Q: What does r²SCAN give for tetragonal YInSn2 (P4/mmm)?
A: The colour CIELAB (L*) is 88, the colour CIELAB (a*) is 1, the colour CIELAB (b*) is 2 and the colour CIELAB (C*) is 3.

Q: What does r²SCAN give for orthorhombic BaAu10Al2 (Fmmm)?
A: The colour CIELAB (L*) is 87, the colour CIELAB (a*) is -1, the colour CIELAB (b*) is 5 and the colour CIELAB (C*) is 5.

Task: estimate the r²SCAN result for CaAu4Al8Si (I4/mmm).
Answer: colour CIELAB (L*) 67, colour CIELAB (a*) 2, colour CIELAB (b*) -9 and colour CIELAB (C*) 9

Task: estimate the r2SCAN+rVV10 result for ScPSe3 (R-3).
Answer: colour CIELAB (L*) 55, colour CIELAB (a*) -3, colour CIELAB (b*) -14 and colour CIELAB (C*) 14

Task: estimate the r²SCAN result for hexagonal HoHg2 (P6/mmm).
Answer: colour CIELAB (L*) 77, colour CIELAB (a*) 2, colour CIELAB (b*) 6 and colour CIELAB (C*) 7

Q: What does r²SCAN give for tetragonal Ba2AgAu2 (P4/mbm)?
A: The colour CIELAB (L*) is 78, the colour CIELAB (a*) is -2, the colour CIELAB (b*) is 15 and the colour CIELAB (C*) is 15.

Q: What does r²SCAN give for tetragonal SrPd4BiAs2 (P4/mmm)?
A: The colour CIELAB (L*) is 71, the colour CIELAB (a*) is 3, the colour CIELAB (b*) is 0.00 and the colour CIELAB (C*) is 3.

Q: What does r²SCAN give for tetragonal Zr8Si (I4/mmm)?
A: The colour CIELAB (L*) is 80, the colour CIELAB (a*) is 1, the colour CIELAB (b*) is 2 and the colour CIELAB (C*) is 2.

Task: estimate the r²SCAN result for orthorhombic IrPt2Zn4 (Cmmm).
Answer: colour CIELAB (L*) 84, colour CIELAB (a*) 0.00, colour CIELAB (b*) 7 and colour CIELAB (C*) 7

Q: What does r²SCAN give for orthorhombic SrMg6Ni6 (Immm)?
A: The colour CIELAB (L*) is 78, the colour CIELAB (a*) is 8, the colour CIELAB (b*) is 4 and the colour CIELAB (C*) is 8.

Q: What does r²SCAN give for monoclinic MgPd3Al6 (P2_1/m)?
A: The colour CIELAB (L*) is 80, the colour CIELAB (a*) is 1, the colour CIELAB (b*) is 1 and the colour CIELAB (C*) is 1.

Task: estimate the r²SCAN result for Cu2Au3In (Cmmm).
Answer: colour CIELAB (L*) 83, colour CIELAB (a*) 5, colour CIELAB (b*) 3 and colour CIELAB (C*) 6

Task: estimate the r²SCAN result for trigonal Li3SmSb2 (P-3m1).
Answer: colour CIELAB (L*) 69, colour CIELAB (a*) 4, colour CIELAB (b*) 0.00 and colour CIELAB (C*) 4

Task: estimate the r²SCAN result for hexagonal Hf3CoCu2Al3 (P-62m).
Answer: colour CIELAB (L*) 76, colour CIELAB (a*) 2, colour CIELAB (b*) 2 and colour CIELAB (C*) 3

Q: What does r²SCAN give for tetragonal Sr2MgZn4Si3 (P-4m2)?
A: The colour CIELAB (L*) is 77, the colour CIELAB (a*) is 0.00, the colour CIELAB (b*) is -1 and the colour CIELAB (C*) is 1.

Q: What does r²SCAN give for monoclinic Fe3Co (P2/m)?
A: The colour CIELAB (L*) is 78, the colour CIELAB (a*) is 0.00, the colour CIELAB (b*) is 1 and the colour CIELAB (C*) is 1.

Q: What does r²SCAN give for orthorhombic ZrNb2Ru5B2 (Cmmm)?
A: The colour CIELAB (L*) is 80, the colour CIELAB (a*) is 0.00, the colour CIELAB (b*) is -1 and the colour CIELAB (C*) is 1.

Task: estimate the r²SCAN result for YZn4Ga2 (Cmmm).
Answer: colour CIELAB (L*) 83, colour CIELAB (a*) -1, colour CIELAB (b*) 2 and colour CIELAB (C*) 2

Q: What does r²SCAN give for MgNb2Ru5B2 (P4/mbm)?
A: The colour CIELAB (L*) is 80, the colour CIELAB (a*) is -1, the colour CIELAB (b*) is 2 and the colour CIELAB (C*) is 2.

Task: estimate the r2SCAN+rVV10 result for monoclinic CuTa2Se6 (C2/m).
Answer: colour CIELAB (L*) 67, colour CIELAB (a*) 3, colour CIELAB (b*) 6 and colour CIELAB (C*) 6

Q: What does r²SCAN give for MgMoRu2 (P4/mmm)?
A: The colour CIELAB (L*) is 81, the colour CIELAB (a*) is -1, the colour CIELAB (b*) is 2 and the colour CIELAB (C*) is 2.

Q: What does r²SCAN give for hexagonal Y4GeN3 (P6_3/mmc)?
A: The colour CIELAB (L*) is 67, the colour CIELAB (a*) is 6, the colour CIELAB (b*) is 11 and the colour CIELAB (C*) is 13.

Task: estimate the r²SCAN result for hexagonal LaPtP (P6_3/mmc).
Answer: colour CIELAB (L*) 68, colour CIELAB (a*) 6, colour CIELAB (b*) -1 and colour CIELAB (C*) 6

Task: estimate the r²SCAN result for orthorhombic Ti2Mo4Si5 (Ibam).
Answer: colour CIELAB (L*) 76, colour CIELAB (a*) 2, colour CIELAB (b*) 1 and colour CIELAB (C*) 2

Task: estimate the r²SCAN result for Fe3CuAl4 (P4/mmm).
Answer: colour CIELAB (L*) 77, colour CIELAB (a*) 0.00, colour CIELAB (b*) 6 and colour CIELAB (C*) 6

Q: What does r²SCAN give for Sc8C3NS3 (R-3m)?
A: The colour CIELAB (L*) is 65, the colour CIELAB (a*) is -4, the colour CIELAB (b*) is 1 and the colour CIELAB (C*) is 4.

Task: estimate the r²SCAN result for tetragonal HfRuIr2 (P4/mmm).
Answer: colour CIELAB (L*) 80, colour CIELAB (a*) 0.00, colour CIELAB (b*) 10 and colour CIELAB (C*) 10

Q: What does r²SCAN give for orthorhombic Hf3ZrAl2 (Fmm2)?
A: The colour CIELAB (L*) is 76, the colour CIELAB (a*) is -4, the colour CIELAB (b*) is -1 and the colour CIELAB (C*) is 4.

Q: What does r²SCAN give for trigonal CmCuZnP2 (P3m1)?
A: The colour CIELAB (L*) is 71, the colour CIELAB (a*) is 3, the colour CIELAB (b*) is -1 and the colour CIELAB (C*) is 3.

Task: estimate the r²SCAN result for orthorhombic Au4InBi (Cmcm).
Answer: colour CIELAB (L*) 87, colour CIELAB (a*) 2, colour CIELAB (b*) 3 and colour CIELAB (C*) 3

Q: What does r²SCAN give for hexagonal NaTl (P6_3/mmc)?
A: The colour CIELAB (L*) is 86, the colour CIELAB (a*) is -1, the colour CIELAB (b*) is 6 and the colour CIELAB (C*) is 6.

Q: What does r²SCAN give for hexagonal Zr6BBi2 (P-62m)?
A: The colour CIELAB (L*) is 75, the colour CIELAB (a*) is 2, the colour CIELAB (b*) is 8 and the colour CIELAB (C*) is 8.